r2SCAN molecular dynamics run on Sb2Te3, recoiling Te atom, tetradymite structure, bonded to 6 Sb, 140-atom cell at 0 K, at r2SCAN+rVV10's lattice, kicked about 3° off the line of one of its bonds, towards that neighbour, 3° from pointing at a bonded neighbour, 132° from the c axis, on a line that passes 0.2 Å from the Sb atom 3.2 Å ahead (remark: not checked against measurements) finished: minimum recoil energy to leave any persistent lattice defect = 8.69 eV
r2SCAN molecular dynamics run on Al2O3, recoiling Al atom, corundum structure, bonded to 6 O, 190-atom cell at 0 K, kicked about 3° off [000-1], 61° from pointing at a bonded neighbour, on a line that passes 0.2 Å from the Al atom 3.8 Å ahead (remark: this method missed its lab check in oxides; an atom ends near the limit at which its site counts as vacant; there may be one vacancy fewer) finished: Ed (Frenkel defect, not necessarily of the primary knock-on atom) = 59.0 eV
r2SCAN molecular dynamics run on BN, recoiling B atom, hexagonal BN structure, bonded to 3 N, 192-atom cell at 0 K, at r2SCAN+rVV10's lattice, kicked along [-1 0.31 0.69 0.57], 47° from pointing at a bonded neighbour, on a line that passes 0.8 Å from the N atom 4.0 Å ahead (remark: not checked against measurements) finished: minimum recoil energy to leave any persistent lattice defect = 41.0 eV, Ed (Frenkel defect, not necessarily of the primary knock-on atom) = 41.0 eV